1. FeCoAl2 (I4_1/amd): BEEF-vdW calculated band gap Eg 0.0 eV
2. Zr6AuBi2 (P-62m): HSE06 calculated band gap Eg 0.0 eV
3. MgIn2Se4 (I-4): PBEsol0 calculated band gap Eg 2.9 eV
4. HgGeTeO6 (P312): SevenNet-l3i5 (machine-learned potential) (remark: without LO-TO splitting) highest phonon wavenumber at q = 0 (without LO–TO splitting) 665 cm-1
5. Cd4Pd2GaAl (P-6m2): mBEEF DOS near EF (about ±0.2 eV) 0.213 states/eV per atom
6. HfRhNiZn (I-4m2): PET-OMat-S (machine-learned potential) lowest zone-center optical phonon frequency (negative if imaginary) 126.2 cm-1
7. Pb2SnHf3O9 (Cmmm): LAK photon energy at which the absorption coefficient reaches 10 μm⁻¹ 3.676 eV, 589 nm reflectivity 18.76 %, 589 nm refractive index 2.528, extinction coefficient at 589 nm 0.000, 193 nm refractive index 2.426, extinction coefficient at 193 nm 1.645
8. TiCo4Pt (F-43m), -0.5% biaxial strain in the (111) plane: OFR2 (remark: doubtful) DOS near EF (about ±0.2 eV) 1.362 states/eV per atom, degree of spin polarisation around EF -71.96 %, maximum local spin moment 1.531 μB
9. HfNi2Zn (P4/mmm): r2SCAN formation energy per atom -0.3 eV/atom
10. Rh2Pd3 (R-3m), +1.6% uniaxial strain along [1-100]: PET-OMat-S (machine-learned potential) average volume per atom 15 Å³/atom
11. MgHgTe2 (Pmn2_1), +1.5% uniaxial strain along [010], other dimensions held: TPSSh calculated band gap Eg 1.2 eV
12. SrSi4O9 (P-6c2), on the lattice of BaSi4O9: PBEsol calculated band gap Eg 4.2 eV
13. In7GaSe4S4 (P3m1), at 1 GPa: HSE06+D3 calculated band gap Eg 1.4 eV
14. InAl2C (P6_3/mmc): MACE-MPA-0 (machine-learned potential) formation energy per atom 0.0 eV/atom
15. Zr2FeIr (P4/mmm): LDA (remark: doubtful: it includes the strain energy of another functional's geometry) formation energy per atom -0.5 eV/atom
16. Mn2Pt3Ni3 (Cm): PBEsol (remark: not the ground state) average volume per atom 13 Å³/atom
17. In2AlGaSe4 (P1), +1.6% biaxial strain in the (010) plane: PBEsol harmonic mean of the directional hole effective masses 0.316 m_e, strain-induced change in total energy 1.817 meV atom⁻¹, average in-plane stress (tensile positive) 0.733 GPa
18. Ti2BiAs (R-3m), on the lattice of Zr2BiAs: PBEsol+DMFT calculated band gap Eg 0.0 eV
19. TlNiF3 (Pm-3m), on the lattice of TlPdF3: HSE06 net spin moment 0.4 Bohr magnetons per atom; vs experimental value: unstrained TlNiF3 (6H, P63/mmc): saturation moment per atom 0.084 μB (77 K)
20. Hf3Mn4Al (R-3m): PET-OMat-S (machine-learned potential) c44 70.29 GPa, Poisson's ratio νH in the Hill approximation 0.292, longitudinal sound speed in the polycrystalline material 4.654 km s⁻¹, isotropic aggregate VS 2.522 km s⁻¹, Debye temperature from elastic constants 339.0 K
21. Y2Pt2In (P4/mbm): SevenNet-l3i5 (machine-learned potential) c44 33.55 GPa, Poisson's ratio νH in the Hill approximation 0.372, longitudinal sound speed in the polycrystalline material 3.599 km s⁻¹, isotropic aggregate VS 1.627 km s⁻¹, Debye temperature from elastic constants 193.4 K
22. MoNi7 (Fm-3m): TM DOS near EF (about ±0.2 eV) 1.165 states/eV per atom, degree of spin polarisation around EF -31.27 %, maximum local spin moment 0.820 μB
23. Cs2UO4 (Cmmm): r2SCAN lowest zone-center optical phonon frequency (negative if imaginary) 38.99 cm-1, mean electronic dielectric constant ε∞ 2.846, direction-averaged n(0) 1.687
24. WCo4Rh4 (Cm), +2% biaxial strain in the (100) plane, other dimensions held: HSE12 (remark: doubtful: the run may have ended in a false, metastable or unconverged electronic or spin state) DOS near EF (about ±0.2 eV) 0.335 states/eV per atom, degree of spin polarisation around EF -30.45 %, maximum local spin moment 2.416 μB